Computed values

compound, symmetry, functional, result
Sn4La, Imma, r2SCAN, ΔE_f -0.39 eV atom⁻¹
InZnSr2O5, Cmc21, r2SCAN, mean atoms-in-molecules (AIM) basin volume for Sr 15.6 Å3; mean atoms-in-molecules (AIM) basin volume for Zn 9.8 Å3; mean atoms-in-molecules (AIM) basin volume for In 12.2 Å3; mean atoms-in-molecules (AIM) basin volume for O 13.8 Å3
K2CdCrCl6, P21/c, r2SCAN+U+rVV10, volume 25.0 Å³ per atom
KTcF5, C2/c, r2SCAN, n(K 3p) per atom summed over filled states 6.0; band center ε_3p − E_VBM of occupied K states -11.46 eV; n(Tc 4d) per atom summed over filled states 4.5; band center ε_4d − E_VBM of occupied Tc states -3.55 eV; n(F 2p) per atom summed over filled states 5.6; band center ε_2p − E_VBM of occupied F states -4.28 eV
barium tetrafluorostannate, Cmcm, r2SCAN, in-plane electron mass 1.0 m_e; electron DOS mass m_de 3.9 m_e; effective density of states for electrons at T = 300 K 1.9e+20 cm⁻³; energy difference between the first and second conduction bands 1.75 eV; effective hole mass 2.5 m_e; in-plane m_h* 1.7 m_e
AuNb3C2, P63/mmc, r2SCAN, elastic stiffness constant C11 364 GPa; elastic stiffness constant C12 126 GPa; elastic stiffness constant C13 181 GPa; elastic stiffness constant C33 327 GPa; elastic stiffness constant C44 84.8 GPa
C13H18ClNO2, P-1, r2SCAN+rVV10, avg. Bader charge (C) 0.15 e; avg. Bader charge (H) 0.12 e; avg. Bader charge (O) -1.28 e; avg. Bader charge (N) -1.20 e; avg. Bader charge (Cl) -0.25 e
BaPd4Ga8, I4/mmm, r2SCAN, mean atoms-in-molecules (AIM) basin volume for Ba 23.1 Å3; mean atoms-in-molecules (AIM) basin volume for Pd 18.4 Å3; mean atoms-in-molecules (AIM) basin volume for Ga 16.0 Å3
EuLiAs, Pnma, r2SCAN, local magnetic moment on Eu 6.86 μ_B; local magnetic moment on As -0.08 μ_B
Al2Ba3P4, C2/c, r2SCAN+rVV10 shifted to the HSE06 gap, calculated absorption edge offset above E_g 0.33 eV; threshold energy for direct absorption of 10 per micrometer 2.45 eV; optical absorption coefficient for vertical transitions at a wavelength of 589 nm 1.1 per μm; maximum theoretical PV efficiency for a 0.5-micrometer-thick absorber (direct absorption only) 19.0 %
BaKPS4, Pnma, r2SCAN+rVV10, EFG tensor eigenvalue V_zz for K 1.29 ×10²¹ V/m²; (V_xx − V_yy)/V_zz at the K site 0.94; K quadrupolar coupling constant C_Q (absolute value) 1.88 MHz; highest nuclear quadrupole resonance frequency of potassium 1.07 MHz; EFG tensor eigenvalue V_zz for Ba -6.33 ×10²¹ V/m²; (V_xx − V_yy)/V_zz at the Ba site 0.38
Pt2CuAg2O6, C2/m, r2SCAN, mass density 8.25 g cm⁻³